Computed values

1. TaPd [P4/nmm], (100) surface, 4.9 Å film: rVV10 work function Φ 4.5 eV
2. FeMnS₃ [P2₁/m], (010) facet, 6.5 Å thick: DFT-PBEsol (remark: doubtful) work function Φ 5.3 eV
3. MoTe₄Ti [P-3m1], As on the Te site (AsTe) (site 1 of 4), 1 of 24 replaced: vdW-DF3-opt1 ΔE_sub 0.7 eV
4. CaCs₂I₄ [I4/mmm]: DFT-PBEsol C13 6.11 GPa, C33 25.01 GPa, C44 2.53 GPa, Poisson's ratio from the Hill-averaged bulk and shear moduli 0.321, longitudinal acoustic velocity (polycrystalline average) 2.223 km/s, v_t (polycrystal) 1.141 km/s
5. SrMnSb2 [P4/nmm], (101) surface, 8.1 Å film: HSEsol (remark: not the ground state) magnetic moment per atom 0.9 μB per atom
6. InSiTe₃ [P-31m], Re on the Si site (ReSi), 16.7% Re-doped: TASK total magnetic moment per cell 1 μB, largest local magnetic moment (spin contribution) 0.782 μB
7. CuSn2Sb3 [Cc], Ga substituting for Sn (site 2 of 2), 1 in 12: DFT (LDA) (remark: doubtful: it includes the strain energy of another functional's geometry) ΔE_sub -0.3 eV
8. BiMg₅Rh₆ [Cmmm], (010) facet, 19.8 Å thick: DFT-r2SCAN electronic DOS in a window of about ±0.2 eV centered on the Fermi energy 0.398 states/eV per atom
9. C₃Hf₅N₃Zr [P3m1], Mo on the Hf site (MoHf) (site 3 of 5), 1 of 15 replaced: r2SCAN+SOC (remark: doubtful: it includes the strain energy of another functional's geometry) ΔE_sub 2.3 eV
10. AlCr₆P [Pm-3], neutral Cr-on-Al antisite defect (CrAl), cell size N_atoms = 32: BEEF-vdW electronic DOS in a window of about ±0.4 eV centered on the Fermi energy 0.831 states/eV per atom
11. CuMnPt₃ [Cmcm], (001) facet, 3.9 Å thick: DFT-r2SCAN (remark: not the ground state) electronic DOS in a window of about ±0.2 eV centered on the Fermi energy 0.763 states/eV per atom, spin polarization P close to the Fermi level 2.35 %, largest local magnetic moment (spin contribution) 4.389 μB
12. I₆MgPb₂ [C2/m], freestanding sheet, 3-layer slab: HSE06+D3 valence band maximum below the vacuum level 6.6 eV
13. A15 Mo₃Sn, Ta on the Mo site (TaMo), 1 of 24 replaced: vdW-DF3-opt1 ΔE_sub -0.4 eV
14. Ge₃Y₅ [P6₃/mcm], Cd on the Ge site (CdGe), 1 of 12 replaced: MACE-MPA-0 (machine-learned potential) ΔE_sub 1.9 eV
15. Al₂CuIr [Cmme], (110) facet, 8.6 Å thick: DFT (LDA) (remark: doubtful: it includes the strain energy of another functional's geometry) specific surface energy 1.9 J m-2
16. GaRhY [Pnma], neutral Ga vacancy (VGa), 24-site supercell, all Δμ = 0 relative to the elemental phases: DFT-r2SCAN energy of formation 2.4 eV
17. AlCoPt₂ [P4/mmm], Pb on the Al site (PbAl), 1 of 8 replaced: PBEsol+DMFT largest screened d-shell local moment in the paramagnetic phase 1.764 μB, maximum instantaneous local moment of a d shell 1.940 μB
18. HfPtSe₆Sn, neutral Hf-on-Sn antisite defect (HfSn) in a sheet, cell size N_atoms = 36: HSEsol theoretical widest DOS gap near the Fermi level E_F 1.552 eV, theoretical electronic gap between occupied and empty levels 1.552 eV
19. CaGeLi₂ [Fm-3m], Zn on the Li site (ZnLi), 1 of 32 replaced: DFT-PBEsol electronic DOS in a window of about ±0.4 eV centered on the Fermi energy 0.124 states/eV per atom
20. CrRh2 [Cmcm], (010) surface, 6.8 Å film: HSE12s theoretical E_g 0.0 eV
21. AlIn₃Sb₄ [C2], neutral Al vacancy (VAl), 48-site supercell, all Δμ = 0 relative to the elemental phases: DFT-PBEsol (remark: doubtful) energy of formation 2.0 eV
22. CaMgSe₄Zn₂ [Amm2]: DFT-HSE06 average nearest-neighbor distance around Ca (CN = 4) 2.787 Å
23. LaPt₄Sc₂Y [P4/mmm]: DFT (LDA) (remark: doubtful: it includes the strain energy of another functional's geometry) mixing energy relative to YScPt₂ and LaScPt₂ in the P4/mmm structure 19.00 meV/atom
24. NbTe₄Zr [C2/m], neutral Te-on-Nb antisite defect (TeNb), cell size N_atoms = 36: rVV10 electronic DOS in a window of about ±0.4 eV centered on the Fermi energy 0.543 states/eV per atom
25. CoITe, neutral Te-on-I antisite defect (TeI) in a sheet, cell size N_atoms = 36: DFT-HSE06 (remark: doubtful: the moment doesn't fit the electron count, so bands are partly filled on this k-mesh) theoretical electronic gap between occupied and empty levels 0.000 eV, total magnetic moment per cell 4.157 μB, largest local magnetic moment (spin contribution) 0.992 μB
26. Pd₂Si (palladium silicide) [P31m]: AM05 electronic DOS in a window of about ±0.4 eV centered on the Fermi energy 0.229 states/eV per atom
27. Hf2ZrZnP [Cmc21]: GAM (remark: doubtful: it relaxed to a cell whose proportions differ from the given one's by over 8%) average volume per atom 19 Å3/atom
28. Ge₃Si₂Sn₃ [Pm], Tl on the Sn site (TlSn) (next to 2 Ge, 1 Si and 1 Sn), 1 of 12 replaced: r2SCAN+D3(BJ)-ATM electronic DOS in a window of about ±0.4 eV centered on the Fermi energy 0.134 states/eV per atom
29. ZnP₂ (zinc diphosphide) [Pna2₁], (100) facet, 4.6 Å thick: DFT-PBEsol valence band maximum below the vacuum level 5.1 eV
30. wurtz-stannite CdCu₂S₄Si, Bi on the Cu site (BiCu), 12.5% Bi-doped: DFT-r2SCAN theoretical widest DOS gap near the Fermi level E_F 0.958 eV, theoretical electronic gap between occupied and empty levels 0.958 eV; vs expt.: undoped CdCu2S4Si (orthorhombic, Pmn21): band gap = 2.45 eV
31. AlNb₂Ru₄Ti [R-3m], neutral Nb-on-Ti antisite defect (NbTi), 32-site supercell, all Δμ = 0 relative to the elemental phases: DFT-HSE06 (remark: doubtful: it includes the strain energy of another functional's geometry) energy of formation 1.4 eV
32. BaPt2As2 [I4/mmm], (100) surface, 8.9 Å film: DFT (LDA) theoretical E_g 0.0 eV